Calculated properties

compound, space group, case, method, result
Ga2Al2N3Sb, C2, -, PET-OMAD-S (machine-learned potential), lowest q = 0 optical phonon frequency ν_opt (minus sign if imaginary) 118.4 cm^-1
nickel indium germanide Ni3In2Ge, P6/mmm, on the lattice of Ni3In2Sn, GGA-PBEsol, density of states N(E) averaged over approximately EF ± 0.2 eV 0.642 states/eV per atom; largest local magnetic moment (spin contribution) 0.000 μ_B
Sr2Sc2O5, P4/mmm, -, GGA-PBEsol, theoretical bandgap energy 2.04 eV
MgTi2Cu3, P4/mmm, -, r2SCAN meta-GGA, magnetization M 0.28 μB/atom